{"formula": "zinc-blende SiGe", "sg": "F-43m", "case": "O interstitial next to a Ga substitutional on Si, an ordered alloy, charge -1, atom: O with 1 Si at 1.61 Å and 1 Ge at 1.82 Å, part of the defect", "xc": "r2SCAN ΔSCF", "remark": "such values missed their lab check; one k-point can split like atoms by about 0.3 eV", "O 1s core-level shift with respect to the oxygen interstitial in the 0 charge state [eV]": -0.38, "initial-state contribution to the O 1s core-level shift relative to interstitial O in charge state 0 [eV]": -0.32, "final-state component of the O 1s CLS (vs. O_i with q = 0) [eV]": -0.06}
{"formula": "reaction between H2O2 and In(OH)2(NHInCl2(H2O))(H2O) in water yielding InCl2(OOH)(H2O) and In(OH)2(NH2)(H2O)", "case": "undissociated molecules at 1 mol/L in pure water, no explicit solvent", "xc": "DLPNO-CCSD(T)/CBS//B3LYP-D4 plus ωB97M-V/SMD solvation", "remark": "checked against only a few measurements", "free energy of reaction ΔGr (T = 25 °C) [kJ/mol]": 17.1}
{"formula": "MgZnO2 (Pmc21) with Al on 3.12% of the Mg sites (6.6×10²⁰ cm⁻³)", "case": "ordered alloy, periodic array of neutral dopants, at the undoped r2SCAN lattice, no spin-orbit coupling", "xc": "r2SCAN meta-GGA", "remark": "the same calculation in HSE06 missed its lab check", "absorption-edge blueshift of the pristine host in the rigid-band approximation (RBA) at equivalent electron doping [eV]": 0.760, "m*_opt (undoped host, rigid bands, same electron concentration) [mₑ]": 0.439, "unscreened plasma frequency ħω_p (rigid-band model of the undoped host, same electron density) [eV]": 1.44}
{"formula": "Fe cluster of 6 atoms on the Si(111) surface, each top Si site bearing a single CH3", "case": "unreacted with the surface", "xc": "r2SCAN+rVV10", "remark": "this method missed its lab check; may include a change of the surface itself; an atom lies within the surface; the lowest form lies wholly beneath the top layer; rests on an intact structure that is metastable against reacting with the surface; the flat form may be barely stable, or a saddle; its magnetic state differs between methods; the flat form isn't level", "heaped or upright minus flat-lying energy difference [eV]": -0.45}